Calculated properties

1. InPa3O8 (R-3m, rhombohedral): r2SCAN+rVV10 mass density 8.74 g/cm³, energy relative to the most stable decomposition products 115 meV atom⁻¹, cohesive energy (E_coh) 7.25 eV per atom
2. Cs6SbTe5O11F7 (P-1, triclinic): r2SCAN+rVV10 mass density 4.82 g/cm³, energy relative to the most stable decomposition products 21 meV atom⁻¹, cohesive energy (E_coh) 3.85 eV per atom
3. C4H2BN (R3m, rhombohedral): r2SCAN+rVV10 mass density 2.28 g/cm³, energy relative to the most stable decomposition products 41 meV atom⁻¹, cohesive energy (E_coh) 6.22 eV per atom
4. Ni3P2 (I4/mmm, tetragonal): r²SCAN mass density 5.99 g/cm³, cohesive energy (E_coh) 4.63 eV per atom, total DOS at the Fermi energy 0.631 per eV per atom
5. KNi34Zn23GaGe5 (Cmmm, orthorhombic): r²SCAN mass density 8.69 g/cm³, cohesive energy (E_coh) 3.53 eV per atom, total DOS at the Fermi energy 0.426 per eV per atom
6. IrSi2 (P-3m1): r²SCAN mass density 8.39 g/cm³, energy relative to the most stable decomposition products 190 meV atom⁻¹, cohesive energy (E_coh) 5.89 eV per atom, total DOS at the Fermi energy 0.41 per eV per atom
7. Hf6N (R-3, rhombohedral): r²SCAN mass density 13.15 g/cm³, energy relative to the most stable decomposition products -9 meV atom⁻¹, cohesive energy (E_coh) 6.75 eV per atom, total DOS at the Fermi energy 0.74 per eV per atom
8. CaHf2TiRu4 (R-3m, rhombohedral): r²SCAN mass density 10.60 g/cm³, energy relative to the most stable decomposition products 142 meV atom⁻¹, cohesive energy (E_coh) 6.08 eV per atom, total DOS at the Fermi energy 0.37 per eV per atom